Simulation summary

crystal, case, method, remark, result
amorphous Al2O3 with 7.2 OH per nm², "MoCl5 adsorbed on a full inhibitor layer of acetylacetone (enol) (bound by Hacac + OH* → C5H7O2* + H2O; 3.6 per nm²), less one molecule per cell,, 1.11 nm² cell", r2SCAN+rVV10, "a better pose may have been missed; one patch of a glass that a learned potential made; the adsorbed precursor has a lower state, perhaps behind a barrier; the slab has a lower form", "shortest chlorine–hydrogen distance, from the molecule to an inhibitor 2.77 Å; precursor Mo height above the top non-hydrogen atom of the undisturbed layer 0.2 Å; adsorbate net charge from Bader analysis -0.25 e"
amorphous SiO2 with 4.1 OH per nm², "WCl5 adsorbed on a full inhibitor layer of (dimethylamino)trimethylsilane (bound by SiMe3(NMe2) + H* → SiC3H9* + C2H7N; 2.8 per nm²), 1.45 nm² cell", r2SCAN+rVV10, one patch of a glass that a learned potential made; the slab has a lower form, "shortest chlorine–hydrogen distance, from the molecule to an inhibitor 2.74 Å; precursor W height above the top non-hydrogen atom of the undisturbed layer 1.0 Å; adsorbate net charge from Bader analysis 0.00 e"
clean W(110), "HfCl4 adsorbed on a full inhibitor layer of pentanenitrile (bound by BuCN → C5H8N* + ½ H2; 2.7 per nm²), slab cell with a surface area of 1.48 nm²", r2SCAN+rVV10, it binds more strongly between the inhibitors, "shortest chlorine–hydrogen distance, from the molecule to an inhibitor 2.88 Å; precursor Hf height above the top non-hydrogen atom of the undisturbed layer 2.5 Å; adsorbate net charge from Bader analysis -0.03 e"
bare Mo(110), "MoCl5 adsorbed on a full inhibitor layer of imidazole (bound by imidazole → C3H3N2* + ½ H2; 5.9 per nm²), 1.54 nm² cell", r2SCAN+rVV10, "the adsorbed precursor is ionized, so this holds only at about one per cell", "shortest chlorine–hydrogen distance, from the molecule to an inhibitor 2.44 Å; precursor Mo height above the top non-hydrogen atom of the undisturbed layer 2.1 Å; adsorbate net charge from Bader analysis -1.47 e"
"Cu native-oxide surrogate, Cu₂O(100) with 5.6 bridging OH per square nanometer", "MoCl5 adsorbed on a full inhibitor layer of butylphosphonic acid (bound by BuPO3H2 + OH* → PC4H10O3* + H2O; 5.6 per nm²), slab cell with a surface area of 1.43 nm²", r2SCAN+rVV10, "the adsorbed precursor is ionized, so this holds only at about one per cell", "shortest chlorine–hydrogen distance, from the molecule to an inhibitor 2.71 Å; precursor Mo height above the top non-hydrogen atom of the undisturbed layer 2.7 Å; adsorbate net charge from Bader analysis -0.44 e"
"TiN(111), with a full layer of O in the places of the next N, and H on one O in three", "HfCl4 adsorbed on a full inhibitor layer of trimethoxy(propyl)silane (bound by Si(nPr)(OMe)3 + H* → SiC5H13O2* + CH4O; 1.8 per nm²), 1.62 nm² cell", r2SCAN+rVV10, -, "shortest chlorine–hydrogen distance, from the molecule to an inhibitor 2.84 Å; precursor Hf height above the top non-hydrogen atom of the undisturbed layer -0.3 Å; adsorbate net charge from Bader analysis 0.01 e"
a-HfO₂ with an OH site density of 6.7 sites/nm², "dichlorobis(cyclopentadienyl)hafnium adsorbed on a full inhibitor layer of acetylacetone (enol) (bound by Hacac + OH* → C5H7O2* + H2O; 3.3 per nm²), less one molecule per cell,, slab cell with a surface area of 1.19 nm²", r2SCAN+rVV10, one patch of a glass that a learned potential made, "shortest chlorine–hydrogen distance, from the molecule to an inhibitor 2.79 Å; precursor Hf height above the top non-hydrogen atom of the undisturbed layer 2.2 Å; adsorbate net charge from Bader analysis 0.00 e"
bare Cu(111), "dichlorobis(cyclopentadienyl)hafnium adsorbed on a full inhibitor layer of acetic acid (bound by AcOH → C2H3O2* + ½ H2; 6.7 per nm²), less one molecule per cell,, 1.48 nm² cell", r2SCAN+rVV10, "the inhibitors move aside, over an unknown barrier", "shortest chlorine–hydrogen distance, from the molecule to an inhibitor 2.66 Å; precursor Hf height above the top non-hydrogen atom of the undisturbed layer 2.3 Å; adsorbate net charge from Bader analysis 0.02 e"